{"formula": "structural model 2 of SiO2 on (001)-oriented Si", "case": "Si atom (bonded to 2 O at 1.60 to 1.62 Å, 1 N at 1.72 Å and 1 Si at 2.39 Å; bonded to the added N; 0.6 Å into the Si from the interface) at a regular Si-Si bond with added H and NH2 (charge 0; 0.4 Å into the Si from the interface) in a stack", "xc": "HSE06 ΔSCF", "remark": "atoms' shifts narrowly missed their lab check; one small model of the interface; the frozen core made Si's shifts 12% too large in test molecules", "binding-energy shift of the Si 2p photoemission line from its mean position in the defect-free Si interior [eV]": 2.09}